Task: estimate the a collision-limit estimate on PBE0-D3(BJ) result for the gas-phase reaction WMeF5 → WF5 + Me (remark: not checked against measurements).
Answer: log10 of the upper limit to the high-pressure-limit rate constant (s⁻¹) at 200 °C -3.0, log10 of the upper limit to the high-pressure-limit rate constant (s⁻¹) at 300 °C 0.7 and log10 of the upper limit to the high-pressure-limit rate constant (s⁻¹) at 400 °C 3.3

Q: What does a collision-limit estimate on CCSD(T)//PBE0-D3(BJ) give for the gas-phase reaction TaOCl3 → TaOCl2 + Cl (remark: not checked against measurements)?
A: The log10 of the upper limit to the high-pressure-limit rate constant (s⁻¹) at 200 °C is -33.9, the log10 of the upper limit to the high-pressure-limit rate constant (s⁻¹) at 300 °C is -25.0 and the log10 of the upper limit to the high-pressure-limit rate constant (s⁻¹) at 400 °C is -18.7.

Task: estimate the a collision-limit estimate on r2SCAN-D4//PBE0-D3(BJ) result for the gas-phase reaction HfF2Cl2 → HfFCl2 + F (remark: not checked against measurements).
Answer: log10 of the upper limit to the high-pressure-limit rate constant (s⁻¹) at 200 °C -55.6, log10 of the upper limit to the high-pressure-limit rate constant (s⁻¹) at 300 °C -42.9 and log10 of the upper limit to the high-pressure-limit rate constant (s⁻¹) at 400 °C -34.0

Task: estimate the a collision-limit estimate on CCSD(T)//PBE0-D3(BJ) result for the gas-phase reaction InH3(OH2) → InH3 + H2O (remark: not checked against measurements).
Answer: log10 of the upper limit to the high-pressure-limit rate constant (s⁻¹) at 200 °C 10.7, log10 of the upper limit to the high-pressure-limit rate constant (s⁻¹) at 300 °C 11.5 and log10 of the upper limit to the high-pressure-limit rate constant (s⁻¹) at 400 °C 12.0

Q: What does a collision-limit estimate on ωB97M(2)//PBE0-D3(BJ) give for the gas-phase reaction AlCl2(OH) → AlCl2 + OH (remark: not checked against measurements)?
A: The log10 of the upper limit to the high-pressure-limit rate constant (s⁻¹) at 200 °C is -40.6, the log10 of the upper limit to the high-pressure-limit rate constant (s⁻¹) at 300 °C is -30.4 and the log10 of the upper limit to the high-pressure-limit rate constant (s⁻¹) at 400 °C is -23.3.

Q: What does a collision-limit estimate on ωB97M-V//PBE0-D3(BJ) give for the gas-phase reaction CCl2 → CCl + Cl (remark: not checked against measurements)?
A: The log10 of the upper limit to the high-pressure-limit rate constant (s⁻¹) at 200 °C is -19.8, the log10 of the upper limit to the high-pressure-limit rate constant (s⁻¹) at 300 °C is -13.5 and the log10 of the upper limit to the high-pressure-limit rate constant (s⁻¹) at 400 °C is -9.0.

Task: estimate the a collision-limit estimate on CCSD(T)//PBE0-D3(BJ) result for the gas-phase reaction MnBr2 → MnBr + Br (remark: not checked against measurements).
Answer: log10 of the upper limit to the high-pressure-limit rate constant (s⁻¹) at 200 °C -25.1, log10 of the upper limit to the high-pressure-limit rate constant (s⁻¹) at 300 °C -17.8 and log10 of the upper limit to the high-pressure-limit rate constant (s⁻¹) at 400 °C -12.7

Q: What does a collision-limit estimate on ωB97M(2)//PBE0-D3(BJ) give for the gas-phase reaction Sr(OMe)2 → Sr(OMe) + OMe (remark: not checked against measurements)?
A: The log10 of the upper limit to the high-pressure-limit rate constant (s⁻¹) at 200 °C is -24.1, the log10 of the upper limit to the high-pressure-limit rate constant (s⁻¹) at 300 °C is -17.0 and the log10 of the upper limit to the high-pressure-limit rate constant (s⁻¹) at 400 °C is -11.9.

Q: What does a collision-limit estimate on ωB97M-V//PBE0-D3(BJ) give for the gas-phase reaction CuCl(py) → CuCl + pyridine (py: pyridine) (remark: not checked against measurements; unsure, as CCSD(T) disagrees)?
A: The log10 of the upper limit to the high-pressure-limit rate constant (s⁻¹) at 200 °C is -1.7, the log10 of the upper limit to the high-pressure-limit rate constant (s⁻¹) at 300 °C is 1.7 and the log10 of the upper limit to the high-pressure-limit rate constant (s⁻¹) at 400 °C is 4.1.

Q: What does a collision-limit estimate on ωB97M(2)//PBE0-D3(BJ) give for the gas-phase reaction Si(NMe2)3(dmae) → Si(NMe2)3 + dmae (dmae: 2-dimethylaminoethoxo) (remark: not checked against measurements)?
A: The log10 of the upper limit to the high-pressure-limit rate constant (s⁻¹) at 200 °C is -34.1, the log10 of the upper limit to the high-pressure-limit rate constant (s⁻¹) at 300 °C is -24.4 and the log10 of the upper limit to the high-pressure-limit rate constant (s⁻¹) at 400 °C is -17.5.

Task: estimate the a collision-limit estimate on ωB97M(2)//PBE0-D3(BJ) result for the gas-phase reaction Ge(iPr)4 → Ge(iPr)3 + iPr (remark: not checked against measurements).
Answer: log10 of the upper limit to the high-pressure-limit rate constant (s⁻¹) at 200 °C -12.1, log10 of the upper limit to the high-pressure-limit rate constant (s⁻¹) at 300 °C -6.3 and log10 of the upper limit to the high-pressure-limit rate constant (s⁻¹) at 400 °C -2.2

Task: estimate the a collision-limit estimate on CCSD(T)//PBE0-D3(BJ) result for the gas-phase reaction Ir(EtCp)(chd) → Ir(chd) + EtCp (chd: 1,3-cyclohexadiene) (remark: not checked against measurements).
Answer: log10 of the upper limit to the high-pressure-limit rate constant (s⁻¹) at 200 °C -36.9, log10 of the upper limit to the high-pressure-limit rate constant (s⁻¹) at 300 °C -26.8 and log10 of the upper limit to the high-pressure-limit rate constant (s⁻¹) at 400 °C -19.6

Q: What does a collision-limit estimate on CCSD(T)//PBE0-D3(BJ) give for the gas-phase reaction GeH2(PMe3) → GeH2 + PMe3 (remark: not checked against measurements)?
A: The log10 of the upper limit to the high-pressure-limit rate constant (s⁻¹) at 200 °C is 1.8, the log10 of the upper limit to the high-pressure-limit rate constant (s⁻¹) at 300 °C is 4.4 and the log10 of the upper limit to the high-pressure-limit rate constant (s⁻¹) at 400 °C is 6.3.

Task: estimate the a collision-limit estimate on ωB97M(2)//PBE0-D3(BJ) result for the gas-phase reaction AuMe3(SMe2) → AuMe3 + Me2S (remark: not checked against measurements).
Answer: log10 of the upper limit to the high-pressure-limit rate constant (s⁻¹) at 200 °C 5.0, log10 of the upper limit to the high-pressure-limit rate constant (s⁻¹) at 300 °C 7.4 and log10 of the upper limit to the high-pressure-limit rate constant (s⁻¹) at 400 °C 9.0

Task: estimate the a collision-limit estimate on PBE0-D3(BJ) result for the gas-phase reaction MgBr → Mg + Br (remark: not checked against measurements).
Answer: log10 of the upper limit to the high-pressure-limit rate constant (s⁻¹) at 200 °C -15.4, log10 of the upper limit to the high-pressure-limit rate constant (s⁻¹) at 300 °C -10.3 and log10 of the upper limit to the high-pressure-limit rate constant (s⁻¹) at 400 °C -6.7

Task: estimate the a collision-limit estimate on ωB97M-V//PBE0-D3(BJ) result for the gas-phase reaction GaH2(NMe2) → GaH(NMe2) + H (remark: not checked against measurements).
Answer: log10 of the upper limit to the high-pressure-limit rate constant (s⁻¹) at 200 °C -20.9, log10 of the upper limit to the high-pressure-limit rate constant (s⁻¹) at 300 °C -14.3 and log10 of the upper limit to the high-pressure-limit rate constant (s⁻¹) at 400 °C -9.6

Q: What does a collision-limit estimate on CCSD(T)//PBE0-D3(BJ) give for the gas-phase reaction SbH2Et → SbH2 + Et (remark: not checked against measurements)?
A: The log10 of the upper limit to the high-pressure-limit rate constant (s⁻¹) at 200 °C is -6.0, the log10 of the upper limit to the high-pressure-limit rate constant (s⁻¹) at 300 °C is -1.7 and the log10 of the upper limit to the high-pressure-limit rate constant (s⁻¹) at 400 °C is 1.4.

Q: What does a collision-limit estimate on CCSD(T)//PBE0-D3(BJ) give for the gas-phase reaction AlH2Cl → AlH2 + Cl (remark: not checked against measurements)?
A: The log10 of the upper limit to the high-pressure-limit rate constant (s⁻¹) at 200 °C is -38.4, the log10 of the upper limit to the high-pressure-limit rate constant (s⁻¹) at 300 °C is -28.8 and the log10 of the upper limit to the high-pressure-limit rate constant (s⁻¹) at 400 °C is -22.1.

Task: estimate the a collision-limit estimate on ωB97M-V//PBE0-D3(BJ) result for the gas-phase reaction Ni(CO)3(CNMe) → Ni(CO)3 + CNMe (CNMe: methyl isocyanide) (remark: not checked against measurements; unsure, as CCSD(T) disagrees).
Answer: log10 of the upper limit to the high-pressure-limit rate constant (s⁻¹) at 200 °C 5.4, log10 of the upper limit to the high-pressure-limit rate constant (s⁻¹) at 300 °C 7.5 and log10 of the upper limit to the high-pressure-limit rate constant (s⁻¹) at 400 °C 8.9

Q: What does a collision-limit estimate on ωB97M(2)//PBE0-D3(BJ) give for the gas-phase reaction Y(NH2)3 → Y(NH2)2 + NH2 (remark: not checked against measurements)?
A: The log10 of the upper limit to the high-pressure-limit rate constant (s⁻¹) at 200 °C is -25.7, the log10 of the upper limit to the high-pressure-limit rate constant (s⁻¹) at 300 °C is -18.0 and the log10 of the upper limit to the high-pressure-limit rate constant (s⁻¹) at 400 °C is -12.6.

Q: What does a collision-limit estimate on PBE0-D3(BJ) give for the gas-phase reaction PH2(tBu) → PH2 + tBu (remark: not checked against measurements)?
A: The log10 of the upper limit to the high-pressure-limit rate constant (s⁻¹) at 200 °C is -9.2, the log10 of the upper limit to the high-pressure-limit rate constant (s⁻¹) at 300 °C is -4.2 and the log10 of the upper limit to the high-pressure-limit rate constant (s⁻¹) at 400 °C is -0.8.

Task: estimate the a collision-limit estimate on CCSD(T)//PBE0-D3(BJ) result for the gas-phase reaction TiH(OMe)3 → Ti(OMe)3 + H (remark: not checked against measurements).
Answer: log10 of the upper limit to the high-pressure-limit rate constant (s⁻¹) at 200 °C -9.9, log10 of the upper limit to the high-pressure-limit rate constant (s⁻¹) at 300 °C -4.9 and log10 of the upper limit to the high-pressure-limit rate constant (s⁻¹) at 400 °C -1.4

Q: What does a collision-limit estimate on PBE0-D3(BJ) give for the gas-phase reaction Mo(NH2)4 → Mo(NH2)3 + NH2 (remark: not checked against measurements)?
A: The log10 of the upper limit to the high-pressure-limit rate constant (s⁻¹) at 200 °C is -11.4, the log10 of the upper limit to the high-pressure-limit rate constant (s⁻¹) at 300 °C is -5.9 and the log10 of the upper limit to the high-pressure-limit rate constant (s⁻¹) at 400 °C is -2.1.

Task: estimate the a collision-limit estimate on ωB97M(2)//PBE0-D3(BJ) result for the gas-phase reaction Si(CH2tBu)F3 → SiF3 + CH2tBu (remark: not checked against measurements).
Answer: log10 of the upper limit to the high-pressure-limit rate constant (s⁻¹) at 200 °C -25.9, log10 of the upper limit to the high-pressure-limit rate constant (s⁻¹) at 300 °C -17.9 and log10 of the upper limit to the high-pressure-limit rate constant (s⁻¹) at 400 °C -12.3

Q: What does a collision-limit estimate on PBE0-D3(BJ) give for the gas-phase reaction [HfF4]2 → 2 HfF4 (remark: not checked against measurements)?
A: The log10 of the upper limit to the high-pressure-limit rate constant (s⁻¹) at 200 °C is 7.9, the log10 of the upper limit to the high-pressure-limit rate constant (s⁻¹) at 300 °C is 9.6 and the log10 of the upper limit to the high-pressure-limit rate constant (s⁻¹) at 400 °C is 10.8.

Task: estimate the a collision-limit estimate on PBE0-D3(BJ) result for the gas-phase reaction [YPh3]2 → 2 YPh3 (remark: not checked against measurements).
Answer: log10 of the upper limit to the high-pressure-limit rate constant (s⁻¹) at 200 °C -10.4, log10 of the upper limit to the high-pressure-limit rate constant (s⁻¹) at 300 °C -4.8 and log10 of the upper limit to the high-pressure-limit rate constant (s⁻¹) at 400 °C -0.9

Task: estimate the a collision-limit estimate on r2SCAN-D4//PBE0-D3(BJ) result for the gas-phase reaction LaI2 → LaI + I (remark: not checked against measurements; a ground state's spin is unsure).
Answer: log10 of the upper limit to the high-pressure-limit rate constant (s⁻¹) at 200 °C -25.6, log10 of the upper limit to the high-pressure-limit rate constant (s⁻¹) at 300 °C -18.5 and log10 of the upper limit to the high-pressure-limit rate constant (s⁻¹) at 400 °C -13.5

Q: What does a collision-limit estimate on PBE0-D3(BJ) give for the gas-phase reaction MoCl3 → MoCl2 + Cl (remark: not checked against measurements)?
A: The log10 of the upper limit to the high-pressure-limit rate constant (s⁻¹) at 200 °C is -25.5, the log10 of the upper limit to the high-pressure-limit rate constant (s⁻¹) at 300 °C is -18.1 and the log10 of the upper limit to the high-pressure-limit rate constant (s⁻¹) at 400 °C is -12.9.

Q: What does a collision-limit estimate on ωB97M(2)//PBE0-D3(BJ) give for the gas-phase reaction CF3 → CF2 + F (remark: not checked against measurements)?
A: The log10 of the upper limit to the high-pressure-limit rate constant (s⁻¹) at 200 °C is -21.2, the log10 of the upper limit to the high-pressure-limit rate constant (s⁻¹) at 300 °C is -14.5 and the log10 of the upper limit to the high-pressure-limit rate constant (s⁻¹) at 400 °C is -9.9.

Q: What does a collision-limit estimate on PBE0-D3(BJ) give for the gas-phase reaction PbMe2 → PbMe + Me (remark: not checked against measurements; spin-orbit coupling is treated only roughly)?
A: The log10 of the upper limit to the high-pressure-limit rate constant (s⁻¹) at 200 °C is -2.3, the log10 of the upper limit to the high-pressure-limit rate constant (s⁻¹) at 300 °C is 1.1 and the log10 of the upper limit to the high-pressure-limit rate constant (s⁻¹) at 400 °C is 3.5.

Task: estimate the a collision-limit estimate on PBE0-D3(BJ) result for the gas-phase reaction Pd(PF3)2 → Pd(PF3) + PF3 (remark: not checked against measurements).
Answer: log10 of the upper limit to the high-pressure-limit rate constant (s⁻¹) at 200 °C 3.3, log10 of the upper limit to the high-pressure-limit rate constant (s⁻¹) at 300 °C 5.8 and log10 of the upper limit to the high-pressure-limit rate constant (s⁻¹) at 400 °C 7.5

Q: What does a collision-limit estimate on ωB97M(2)//PBE0-D3(BJ) give for the gas-phase reaction [AlEt3]2 → 2 AlEt3 (remark: not checked against measurements; at the collision or kT/h limit)?
A: The log10 of the upper limit to the high-pressure-limit rate constant (s⁻¹) at 400 °C is 13.1.